First-principles data

According to r2SCAN+rVV10, Hf6C5Sb2 (space group R-3m) has a magnetic moment per atom of 0.00 Bohr magnetons per atom.
According to rev-vdW-DF2, InRu2Y3 (space group Cmcm, No. 63) has a magnetic moment per atom of 0.00 Bohr magnetons per atom.
According to DFT-r2SCAN, GaScSrSiO6 (space group P2_1/c, No. 14) has a magnetic moment per atom of 0.00 Bohr magnetons per atom.
At the DFT-r2SCAN level, Zr28Ti8In9Pb3C20Bi8As (space group P3m1, No. 156) shows a magnetic moment per atom of 0.00 Bohr magnetons per atom.
At the DFT-r2SCAN level, Ru4DyCsGe2As2 (space group P4/mmm, No. 123) (remark: 4f moments left out) shows a magnetic moment per atom of 0.00 Bohr magnetons per atom.
At the DFT-r2SCAN level, SnCu3 (space group Pm-3m, No. 221) shows a magnetic moment per atom of 0.00 Bohr magnetons per atom.
At the DFT-HSE06 level, GaMg2AgSe4 (space group Pmn2_1, No. 31) shows a magnetic moment per atom of 0.00 Bohr magnetons per atom.
At the r2SCAN+rVV10 level, Co3Se4 (space group P-3m1) shows a magnetic moment per atom of 0.00 Bohr magnetons per atom.
According to HSEsol, MgAg2GeSe4 (space group I-4, No. 82) has a magnetic moment per atom of 0.00 Bohr magnetons per atom.
At the r2SCAN+rVV10 level, MgAl2TeSeS2 (space group R3m) shows a magnetic moment per atom of 0.00 Bohr magnetons per atom.
According to r2SCAN+rVV10, ScTh2Ba2Sb3S2 (space group I4/mmm, No. 139) has a magnetic moment per atom of 0.00 Bohr magnetons per atom.
According to DFT-HSE06, TiBa2O4 (space group I4/mmm, No. 139) has a magnetic moment per atom of 0.00 Bohr magnetons per atom.
According to HSE06+D3, NiMo17S36 (space group Amm2) (remark: the magnetic order is undecided) has a magnetic moment per atom of 0.07 Bohr magnetons per atom.
According to DFT-r2SCAN, SnPbPd (space group Cmce, No. 64) has a magnetic moment per atom of 0.00 Bohr magnetons per atom.
At the r2SCAN+rVV10 level, BiCaN (space group Pbcm, No. 57) shows a magnetic moment per atom of 0.00 Bohr magnetons per atom.
According to DFT-r2SCAN, Mo13Sb2 (space group I4/mmm) has a magnetic moment per atom of 0.00 Bohr magnetons per atom.
According to HSE06+D3, Cd2SiTe4 (space group I-4, No. 82) has a magnetic moment per atom of 0.00 Bohr magnetons per atom.
According to DFT-r2SCAN, Bi2GeTeO8 (space group P-1, No. 2) has a magnetic moment per atom of 0.00 Bohr magnetons per atom.
At the r2SCAN+rVV10 level, NbSr2O4 (space group I4/mmm, No. 139) shows a magnetic moment per atom of 0.00 Bohr magnetons per atom.
At the r2SCAN+rVV10 level, MgBaSi (space group P4/nmm, No. 129) shows a magnetic moment per atom of 0.00 Bohr magnetons per atom.
According to DFT-r2SCAN, NaLa2Lu3 (space group P-3m1) has a magnetic moment per atom of 0.00 Bohr magnetons per atom.
According to DFT-r2SCAN, Y3LaN4 (space group Pmn2_1, No. 31) has a magnetic moment per atom of 0.00 Bohr magnetons per atom.
According to HSEsol, BaSrC2N4 (space group R-3m, No. 166) has a magnetic moment per atom of 0.00 Bohr magnetons per atom.
At the DFT-r2SCAN level, MgNaCs13Ge16 (space group P2_1/c, No. 14) shows a magnetic moment per atom of 0.00 Bohr magnetons per atom.
At the DFT-PBEsol level, Hf3P2S2 (space group Cmmm, No. 65) shows a magnetic moment per atom of 0.00 Bohr magnetons per atom.
According to DFT-r2SCAN, TiSc2O5 (space group Cmc2_1, No. 36) has a magnetic moment per atom of 0.00 Bohr magnetons per atom.
At the r2SCAN+rVV10 level, KScPt3 (space group P4mm) shows a magnetic moment per atom of 0.00 Bohr magnetons per atom.
According to DFT-r2SCAN, AlAuS2 (space group P6_3/mmc, No. 194) has a magnetic moment per atom of 0.00 Bohr magnetons per atom.
According to DFT-r2SCAN, Ba2YPd3 (space group P-4m2) has a magnetic moment per atom of 0.00 Bohr magnetons per atom.
According to r2SCAN+rVV10, Ba2SrTeO6 (space group R-3) has a magnetic moment per atom of 0.00 Bohr magnetons per atom.
At the r2SCANh level, TlBi7Sc8B16O48 (space group R-3, No. 148) shows a magnetic moment per atom of 0.00 Bohr magnetons per atom.
At the DFT-r2SCAN level, Al6Mg4S13 (space group I-43m, No. 217) shows a magnetic moment per atom of 0.00 Bohr magnetons per atom.